Calculated properties

monoclinic arsenic triselenide, Mn atom occupying an As lattice site, Wyckoff position 4e, coordinated by 3 Se at 2.42 Å on average
functional: r²SCAN+rVV10
remark: this charge state isn't settled
nearest-neighbour distance dNN of Mn (neighbour: Se), charge +1: 2.39 Å
Mn displacement from the ideal lattice site, charge state +1: 0.42 Å
nearest-neighbour distance dNN of Mn (neighbour: Se), charge 0: 2.42 Å
Mn displacement from the ideal lattice site, charge state 0: 0.35 Å
nearest-neighbour distance dNN of Mn (neighbour: Se), charge -1: 2.49 Å
Mn displacement from the ideal lattice site, charge state -1: 0.34 Å

rhombohedral bismuth selenide [R-3m], interstitial Mn
functional: DD-RSH-CAM
remark: this charge state isn't settled
nearest-neighbour distance dNN of Mn (neighbour: Se), charge +2: 2.73 Å